Zr2MnIn (space group P4/mmm); DFT (r2SCAN); B0 125 GPa